decomposition of surface-bound CH3F to surface-bound CH3 and fluorine adatom on Ir(100) by harmonic transition-state theory on RPBE//rev-vdW-DF2 (remark: the reactant is unbound in this method, so this means little) -> log10(k1/s⁻¹), forward step, T = 200 °C -4.6, log10(k1/s⁻¹), forward step, T = 300 °C -1.6, log10(k1/s⁻¹), forward step, T = 400 °C 0.5
reaction Ni(tmeda)Cl* + Al(CH3)2Cl2* → Ni(tmeda)(CH3)Cl* + Al(CH3)Cl2* on Al-terminated Ni2Al3(10-11), tmeda: tetramethylethylenediamine by harmonic transition-state theory on RPBE//rev-vdW-DF2 (remark: the barrier may be far too high, as the path may not begin at the reactant's lowest pose; further bonds break past the saddle) -> log10 of the forward rate constant in site⁻¹ s⁻¹ at 200 °C and unit coverages -11.7, log10 of the forward rate constant in site⁻¹ s⁻¹ at 300 °C and unit coverages -7.6, log10 of the forward rate constant in site⁻¹ s⁻¹ at 400 °C and unit coverages -4.7
reaction Rh(C2H4)2(acac)* → Rh(C2H4)2* + acac* on Rh(111) precovered with 5.7 NH per nm², 1.57 nm² cell, acac: acetylacetonate by harmonic transition-state theory on rev-vdW-DF2 (remark: this method missed its lab check on clean surfaces' barriers; the barrier may be far too high, as the path may not begin at the reactant's lowest pose; may be too fast, as any rise to the separated fragments isn't counted) -> log10(k1/s⁻¹), forward step, T = 200 °C 2.1, log10(k1/s⁻¹), forward step, T = 300 °C 3.7, log10(k1/s⁻¹), forward step, T = 400 °C 4.9
splitting of RuO(CH2CHCHCH2)* into co-products RuO* and CH2CHCHCH2* on the (10-15) face of ruthenium by harmonic transition-state theory on RPBE//rev-vdW-DF2 (remark: a bond is so stretched that an adsorbate may be little more than its pieces) -> log10(k1/s⁻¹), forward step, T = 200 °C 10.4, log10(k1/s⁻¹), forward step, T = 300 °C 10.8, log10(k1/s⁻¹), forward step, T = 400 °C 11.1